Crystal; Space group; System; Theory; Remark; Result
HfTa4C5; C2/m; -; DFT (r2SCAN); -; density of states within about 0.2 eV of the Fermi level 0.259 states/eV per atom
tetragonal NaAgPdH4 (sodium silver palladium hydride); I-4m2, no. 119; -; SevenNet-0 (machine-learned potential); -; formation energy -0.10 eV per atom
orthorhombic GaAlN2 (gallium aluminum nitride); Pmn21, no. 31; (1 0 0) surface plane, slab thickness = 4.7 Å; PBE+D3(BJ); -; calculated band gap 1.71 eV
orthorhombic CdHg3I3Br5; Pmm2, no. 25; -; PBE+D3(BJ); -; volume 35.9 Å³ per atom
1T-titanium diselenide; -; -; DFT (LDA); -; "density of states within about 0.2 eV of the Fermi level 0.330 states/eV per atom; mean Fermi velocity 4.287 10⁵ m/s"
tetragonal zinc tin arsenide (ZnSnAs2); P-4m2, no. 115; In(Zn), 1 in every 8 substituted; PBEsol+D3; doubtful: it includes the strain energy of another functional's geometry; substitution energy 0.11 eV
SiP; -; neutral P vacancy (site 1 of 3) in a sheet, 36-atom cell; PBE+D3(BJ); -; work function 5.03 eV
BiSb5Se9; -; two-dimensional crystal; PET-MAD-S 1.6 (machine-learned potential); -; formation energy -0.28 eV per atom